Formula & Symmetry & System & Functional & Result & measured \\
\hline
PtGeSi & I$\bar{4}$m2 & - & GGA-PBEsol & mass density 9.802 g/cm3; average nearest-neighbor distance ⟨d$_{NN}$⟩ 2.562 Å; lattice parameter along the a axis 3.850 Å; cell length c 6.762 Å; mean distance d$_{avg}$ of the 4 nearest atoms from the Ge site 2.562 Å & - \\
SnSi7 & P-4m2 & - & GGA-PBEsol & mass density 3.024 g/cm3; average nearest-neighbor distance ⟨d$_{NN}$⟩ 2.392 Å; lattice parameter along the a axis 3.934 Å; cell length c 11.19 Å; mean distance d$_{avg}$ of the 4 nearest atoms from the Sn site 2.539 Å & - \\
rock-salt sodium bromide & Fm$\bar{3}$m & +3% (001) biaxial strain & GGA-PBEsol & mass density 3.120 g/cm3; average nearest-neighbor distance ⟨d$_{NN}$⟩ 2.932 Å; minimum first-shell distance around Na 2.932 Å; distance from Na to its farthest first-shell neighbor 3.056 Å; ε$_⊥$ (normal to the (001) plane) -1.189 % & unstrained NaBr (rock salt, Fm-3m): density = 3.203 g/cm³ (298 K, X-ray density) \\
AlBP$_2$ & Amm2 & - & PBE+D3(BJ) & mass density 2.218 g/cm3; average nearest-neighbor distance ⟨d$_{NN}$⟩ 1.987 Å; lattice parameter along the a axis 6.789 Å; b 3.475 Å; cell length c 18.99 Å; d$_{avg}$ (P site to first-shell neighbours) 1.980 Å & - \\
CSi3 & P3m1 & at 1.5 GPa & r²SCAN & mass density 2.593 g/cm3; average nearest-neighbor distance ⟨d$_{NN}$⟩ 2.058 Å; mean distance d$_{avg}$ of the 4 nearest atoms from the C site 2.036 Å & - \\
Ni$_2$Ti$_2$P$_3$F$_3$ & R3 & - & GGA-PBE & mass density 3.443 g/cm3; average nearest-neighbor distance ⟨d$_{NN}$⟩ 2.071 Å; lattice parameter along the a axis 5.455 Å; cell length c 20.39 Å; mean distance d$_{avg}$ of the 4 nearest atoms from the P site 2.332 Å & - \\
InSn & P6$_3$/mmc & - & GGA-PBEsol & mass density 6.849 g/cm3; average nearest-neighbor distance ⟨d$_{NN}$⟩ 3.059 Å; lattice parameter along the a axis 4.502 Å; cell length c 6.451 Å; mean distance d$_{avg}$ of the 8 nearest atoms from the In site 3.101 Å & - \\
ZnGeAl & P4mm & - & GGA-PBEsol & mass density 5.243 g/cm3; average nearest-neighbor distance ⟨d$_{NN}$⟩ 2.646 Å; lattice parameter along the a axis 2.857 Å; cell length c 6.402 Å; mean distance d$_{avg}$ of the 9 nearest atoms from the Ge site 2.814 Å & - \\
MgSe$_2$O$_5$ (magnesium diselenite) & C2/c & - & GGA-PBEsol & mass density 4.113 g/cm3; average nearest-neighbor distance ⟨d$_{NN}$⟩ 1.757 Å; lattice parameter along the a axis 7.933 Å; b 10.66 Å; cell length c 5.575 Å; conventional unit-cell parameter β 116.0 ° & - \\
CHfSiO$_6$ & P1 & - & GGA-PBEsol & mass density 4.900 g/cm3; average nearest-neighbor distance ⟨d$_{NN}$⟩ 1.523 Å; lattice parameter along the a axis 4.321 Å; b 5.047 Å; cell length c 5.274 Å; mean distance d$_{avg}$ of the 4 nearest atoms from the C site 1.397 Å & - \\
TaNbSe$_5$ & P2/m & - & GGA-PBEsol & mass density 5.665 g/cm3; average nearest-neighbor distance ⟨d$_{NN}$⟩ 2.426 Å; lattice parameter along the a axis 6.181 Å; b 3.950 Å; cell length c 16.06 Å; conventional unit-cell parameter β 90.03 ° & - \\
HfTiO4 & R-3m & - & GGA-PBEsol & mass density 8.118 g/cm3; average nearest-neighbor distance ⟨d$_{NN}$⟩ 2.088 Å; lattice parameter along the a axis 3.500 Å; cell length c 16.80 Å; mean distance d$_{avg}$ of the 8 nearest atoms from the Ti site 2.098 Å & HfTiO4 (Pbcn): density = 7.21 g/cm³ \\